DFT results

Task: estimate the r2SCAN on r2SCAN+rVV10 geometries result for a substrate-free Hf0.5Zr0.5O2 film 5 cation layers thick, cut parallel to the (-111) plane of the monoclinic P21/c crystal (Hf/Zr in alternate layers, double-sided adsorption, 3 H2O per side, cell area 44 Å²) (remark: the same calculation in r2SCAN+rVV10 missed its lab check).
Answer: surface formation energy (mean of both faces, relative to the crystal and free H2O at 0 K) -0.1 J m-2 and energy of adsorption on the initially bare film, per H2O (negative when energetically favoured) -1.224 eV

Task: estimate the r2SCAN on HSE06 geometries result for a complex of a H interstitial and a F substitutional on O in baddeleyite-type hafnia (charge +1, spin 1/2, on the O site with 3 Hf at a mean 2.08 Å, about C1 symmetry, nucleus: Hf with 7 O at 2.06 to 2.25 Å, 3.2 Å from the atom with the most spin) (remark: hardly checked against measurements for such a metal; this charge is never the stable one; the orbital term is left out, and may be large; the isotropic part lacks core polarization).
Answer: A_iso(¹⁷⁷Hf) -24.9 MHz and ¹⁷⁷Hf anisotropic hyperfine parameter b (A∥ = a + 2b) 4.86 MHz

Task: estimate the r2SCAN+rVV10 result for the reaction O-GaMe2* + O → O-GaMe(CH2)* + OH (hydrogen abstraction by a radical; following O-H* + GaMe3 → O-GaMe2* + CH4; the grafted Ga is bonded to one O and one OH of the surface) on hydroxyl-terminated β-Ga2O3(010), 5.8 terminal OH and 5.8 bridging OH per nm² (slab model with a 1.37 nm² lateral cell).
Answer: d(O–H) at the TS (bond formed) 1.35 Å, R(C-H) in the transition-state geometry, bond broken 1.23 Å and lower limit of the transition-state imaginary frequency 561 cm^-1

Task: estimate the optB86b-vdW result for a 5-layer stack of WS2 in AbA BcB CaC AcA CbC stacking (stacking listed bottom to top, anions in uppercase) (remark: not checked against measurements).
Answer: calculated bandgap 1.1 eV

Q: What does transition-state theory on r2SCAN+rVV10 give for the reaction Ru(dmbd)(CO)3 → Ru(dmbd)(CO)2* + CO* (Ru(dmbd)(CO)3 = tricarbonyl(2,3-dimethylbutadiene)ruthenium) at a full inhibitor layer of acetylacetone (enol) (bound by Hacac → C5H7O2* + ½ H2; 3.4 per nm²), less one molecule per cell, on bare TiN(100) (1.78 nm² cell, gas at 10 Pa) (remark: not checked against measurements; its electronic state is in doubt; with estimated vibrations)?
A: The Arrhenius activation energy for reaction from the adsorbed state (250 °C) is 1.01 eV, the log10 of the pre-exponential factor for the reaction from the adsorbed state in s⁻¹ at 250 °C is 11.8, the decadic logarithm of the rate coefficient in s⁻¹ for reaction out of the adsorbed state at 250 °C is 2.0 and the log10(r_fwd / s⁻¹) per site at 250 °C, reverse reaction neglected is -8.8.

Q: What does RPBE//rev-vdW-DF2 give for the reaction SiH2Cl2* → SiHCl2* + H* on Ni-terminated δ-Ni2Si(100) (axes b < a < c) (remark: it probably has a faster way to split)?
A: The activation barrier relative to the adsorbed reactant is 0.08 eV and the E_TS − E(gas-phase reactant) is -0.94 eV.

Task: estimate the RPBE on r2SCAN geometries result for Cu substituting for Ru in amorphous Ru37Ta37N26 (averaged over the different sites) (remark: not checked against measurements; a learned potential made the glass; only 2 sites gave a value).
Answer: E_sub with μ_Cu and μ_Ru set to the bulk elements 0.65 eV

Task: estimate the rev-vdW-DF2 result for an adlayer of NO on Al-terminated Al3Ta(110) (1.4 nm² cell).
Answer: electron work function at a surface coverage of 0.7 nm⁻² 4.36 eV

Q: What does r2SCAN-D4//ωB97X-D3(BJ) give for the gas-phase dissociation Hhfac → CF3CCHC(O)CF3 + OH (parent molecule: hexafluoroacetylacetone (enol)) (remark: not checked against measurements)?
A: The bond dissociation energy at 0 K is 5.08 eV.

Task: estimate the HSE06 result for an O vacancy with added F near the interface of HfO2 on Si(001) (0.3 Å into the amorphous HfO2 from interface 1, the upper (001) face of Si against HfO2) (remark: one site in one model; one charge is only metastable; this method missed its lab check).
Answer: (+1/0) charge transition level above the Si VBM 1.62 eV and (+1/-1) charge transition level above the Si VBM 1.19 eV

Q: What does rev-vdW-DF2 give for CH2 on Al-terminated theta-phase CuAl2(001) with a preadsorbed CH3 density of 4.1 × 10¹⁴ cm⁻² (slab area 1.46 × 10⁻¹⁴ cm² per cell) (remark: this method missed its lab check on clean surfaces; the surface itself rearranges)?
A: The formation energy relative to CH4(g) and H2(g) is 0.16 eV and the weakening of adsorption relative to the clean surface (positive if weaker) is -0.09 eV.

Task: estimate the optB86b-vdW result for 2L α-In2Se3 (AcBbA/BcCaB, tetrahedral sides inward) (ε_xx = ε_yy = -2%, atomic planes listed from the bottom, A/B/C for anions and a/b/c for cations) (remark: not checked against measurements; a layer's own planes slip at some shifts, so it may keep its form only by symmetry).
Answer: Δφ (electrostatic potential in vacuum, above minus below) -15.3 mV, wavenumber of the rigid-layer shear mode 11.3 cm^-1, ω_LBM (rigid layers) 20.7 cm^-1 and interlayer electrostatic potential difference (top minus bottom, averaged over each layer's atoms) -15.4 mV